Calculated properties

Compound & System & Functional & Remark & Result \\
\hline
pristine Nb(110) surface & etch step CH3F(g) → CH3 (on 3 Nb) + F (on 3 Nb) (CH3F breaking its C-F bond), 1.23 nm² slab cell & transition-state theory on r²SCAN+rVV10 & not checked against measurements & lg(r/s⁻¹) per free surface site at 25 °C, starting from the gas at a pressure of 1 Torr 4.2; lg(r/s⁻¹) per free surface site at 250 °C, starting from the gas at a pressure of 1 Torr 3.9; lg(r/s⁻¹) per free surface site at 600 °C, starting from the gas at a pressure of 1 Torr 4.0; log10 of the surface reaction rate constant in s⁻¹ at 25 °C, from the adsorbed state 7.4; log10 of the surface reaction rate constant in s⁻¹ at 250 °C, from the adsorbed state 9.7; log10 of the surface reaction rate constant in s⁻¹ at 600 °C, from the adsorbed state 11.1 \\
Ge(110) surface with each topmost Ge atom bonded to one H atom & etch step (*Ge)(*GeH)2Ge(OH) + H2O(g) → (*Ge)(*GeH)Ge(OH)2 + *GeH2 (H2O breaking the Ge-Ge chain bond), A$_{cell}$ = 1.36 nm² & transition-state theory on HSE06-D3(BJ)//r²SCAN+rVV10 with a ωB97M-V cluster correction & r2SCAN+rVV10 missed its lab check on barriers & log10 of the rate of passage through the TS in s⁻¹ per free site from the gas-phase reactant at 1 Torr and 25 °C -29.2; log10 of the rate of passage through the TS in s⁻¹ per free site from the gas-phase reactant at 1 Torr and 250 °C -15.9; log10 of the rate of passage through the TS in s⁻¹ per free site from the gas-phase reactant at 1 Torr and 600 °C -8.7; log10 k (k in s⁻¹, reaction from the adsorbed state, 25 °C) -25.1; log10 k (k in s⁻¹, reaction from the adsorbed state, 250 °C) -9.8; log10 k (k in s⁻¹, reaction from the adsorbed state, 600 °C) -1.7 \\
α-cristobalite SiO$_2$(101) terminated by 4.9 non-geminal single silanol groups per nm² & reaction Cr(CO)6 → Cr(CO)5* + CO (neutral ligand's displacement), in-plane supercell area 1.63 nm² & transition-state theory on RPBE//r²SCAN+rVV10 & not checked against measurements & log rate (base 10, s⁻¹ per free site) with the gas at 1 Torr as the initial state, at 100 °C -25.2; log rate (base 10, s⁻¹ per free site) with the gas at 1 Torr as the initial state, at 200 °C -19.4; log rate (base 10, s⁻¹ per free site) with the gas at 1 Torr as the initial state, at 300 °C -15.6; log rate (base 10, s⁻¹ per free site) with the gas at 1 Torr as the initial state, at 400 °C -12.9 \\
F-terminated Si(110) with one F per top-layer Si atom & etch step (*Si)SiF3 + Cl(g) → *Si• + SiClF3(g) (Cl• breaking the last Si-Si back bond; once the site has reacted with 2 F2), 1.25 nm² slab cell & transition-state theory on HSE06-D3(BJ)//r²SCAN+rVV10 & this method missed its lab check on barriers; a barrierless path may exist; semilocal DFT tends to lower or remove radicals' barriers; without the halogen atom's spin-orbit coupling & lg(r/s⁻¹) per free surface site at 25 °C, starting from the gas at a pressure of 1 Torr -2.1; lg(r/s⁻¹) per free surface site at 250 °C, starting from the gas at a pressure of 1 Torr 0.7; lg(r/s⁻¹) per free surface site at 600 °C, starting from the gas at a pressure of 1 Torr 2.3 \\
hydroxylated wz-ZnO(0001) with 5.6 bridging OH per nm² & reaction O-Sn(iPr)(NMe2)2* + H2O → O-Sn(iPr)(NMe2)(OH)* + HNMe2 (co-reactant's ligand exchange; following O-H* + Sn(iPr)(NMe2)3 → O-Sn(iPr)(NMe2)2* + HNMe2; the grafted Sn is bonded to one O and one OH of the surface), in-plane supercell area 1.08 nm² & transition-state theory on rev-vdW-DF2//r²SCAN+rVV10 & r2SCAN+rVV10 missed its lab check on barriers; a higher saddle may lie on the way; a lower path may exist; the barrier may be largely the molecule's release from another site; the polar slab has an unscreened field & log rate (base 10, s⁻¹ per free site) with the gas at 1 Torr as the initial state, at 200 °C 2.4; log rate (base 10, s⁻¹ per free site) with the gas at 1 Torr as the initial state, at 300 °C 2.4; log rate (base 10, s⁻¹ per free site) with the gas at 1 Torr as the initial state, at 400 °C 2.3; log10 of the surface reaction rate constant in s⁻¹, starting from the adsorbed state, at 100 °C 0.9; log10 of the surface reaction rate constant in s⁻¹, starting from the adsorbed state, at 200 °C 3.6; log10 of the surface reaction rate constant in s⁻¹, starting from the adsorbed state, at 300 °C 5.3 \\
α-AlF$_3$(01$\bar{1}$2) plus one AlF$_3$ unit & ligand transfer F* + CCl4 → Cl* + CFCl3, which hands Cl to the added Al atom (originally bonded to 5 F), 1.92 nm² slab cell & transition-state theory on HSE06-D3(BJ)//r²SCAN+rVV10 & r2SCAN+rVV10 missed its lab check on barriers; a higher saddle may lie on the way; the barrier may be largely the molecule's release from another site & lg(r/s⁻¹) per free surface site at 150 °C, starting from the gas at a pressure of 1 Torr -8.6; lg(r/s⁻¹) per free surface site at 250 °C, starting from the gas at a pressure of 1 Torr -6.6; lg(r/s⁻¹) per free surface site at 350 °C, starting from the gas at a pressure of 1 Torr -5.1; log10 of the surface reaction rate constant in s⁻¹ at 150 °C, from the adsorbed state -3.8; log10 of the surface reaction rate constant in s⁻¹ at 250 °C, from the adsorbed state -0.6; log10 of the surface reaction rate constant in s⁻¹ at 350 °C, from the adsorbed state 1.7 \\
SiC (4H polytype, (11$\bar{2}$0) face, H-covered) & reaction AlCH3(g) + H* → AlH(CH3)* (insertion in a surface bond) at a surface Si atom, A$_{cell}$ = 1.07 nm² & transition-state theory on HSE06-D3(BJ)//r²SCAN+rVV10 & not checked against measurements & lg(r/s⁻¹) per vacant site for reaction from the gas phase at 1100 °C and 1 Torr 0.8; lg(r/s⁻¹) per vacant site for reaction from the gas phase at 1350 °C and 1 Torr 1.2; lg(r/s⁻¹) per vacant site for reaction from the gas phase at 1600 °C and 1 Torr 1.5; base-10 logarithm of the forward reaction rate constant (s⁻¹) from the adsorbed complex at 1100 °C 7.7; base-10 logarithm of the forward reaction rate constant (s⁻¹) from the adsorbed complex at 1350 °C 8.3; base-10 logarithm of the forward reaction rate constant (s⁻¹) from the adsorbed complex at 1600 °C 8.8 \\
amorphous HfF$_4$ & ligand transfer F* + BBr3 → Br* + BFBr2, which hands Br to a top Hf atom (originally bonded to 6 F), 1.39 nm² slab cell & transition-state theory on ωB97M-V//r²SCAN+rVV10 & r2SCAN+rVV10 missed its lab check on barriers; one site of one small amorphous model & lg(r/s⁻¹) per free surface site at 150 °C, starting from the gas at a pressure of 1 Torr 3.8; lg(r/s⁻¹) per free surface site at 250 °C, starting from the gas at a pressure of 1 Torr 3.1; lg(r/s⁻¹) per free surface site at 350 °C, starting from the gas at a pressure of 1 Torr 2.7 \\